crystal; symmetry; system; theory; remark; result
Na2AuSb (sodium gold antimonide); Cmcm, no. 63; substitutional Mg impurity at the Na site (Mg_Na); r2SCAN+rVV10 with HSE06 band edges; further charges may be stable; "E(+/0) - E_VBM 0.66 eV; E_CBM - E(+/0) 0.01 eV"
spinel magnesium indium oxide; Fd-3m, no. 227; (100) face, top layer a half layer of Mg, then In2O4, from the bulk band edges; HSE06; -; EA 3.45 eV
natrotantite (Na2Ta4O11); -; substitutional F impurity at the O site (F_O), 36f site at (0.03, 0.28, 0.53), most favorable growth conditions for the defect; r2SCAN with HSE06 band edges; further charges may be stable; formation energy with the Fermi level at midgap -1.29 eV
Ba2Ca(BO3)2; C2/m; (11-2) surface, ending in O over O and Ba; r2SCAN; -; "position of filled surface states above the valence band edge 0.21 eV; average surface stress (f_xx + f_yy)/2 (positive in tension) -0.1 N/m"
Bi2ZnZrO6; R3; N on O's site, site 9b at 0.1 0.73 0.28; HSE06; -; "E(+/0) - E_VBM 1.02 eV; E_CBM - E(+/0) 3.24 eV; E(0/−) - E_VBM 1.34 eV; E_CBM - E(0/−) 2.92 eV"
α-gallium(III) nitride; -; Ca–Li defect pair (Ca_Ga–Li_i); HSE06; -; "total magnetisation (charge state +1) 1 μB; total magnetisation (charge state 0) 0 μB"
wurtzite magnesium telluride; P63mc, no. 186; substitutional F impurity at the Te site (F_Te); r2SCAN+rVV10 with HSE06 band edges; further charges may be stable; "ZPL for capture of a valence-band hole (initial charge state -1) 2.38 eV; lattice reorganization energy λ (h⁺ capture, initial q = -1) 0.87 eV; mean phonon energy ħω for hole capture at q = -1 25 meV; lower-bound Huang-Rhys factor for capture of a hole by the defect with charge -1 34.3; ΔE_b (classical, nonradiative hole capture, q = -1) 0.66 eV; PL peak position for radiative hole capture by the -1 charge state 1.51 eV"
ZnSiAsP; Cc, no. 9; (001) face, top layer a half layer of AsP, then ZnSi, from the bulk band edges; HSE06; -; ionization energy 5.86 eV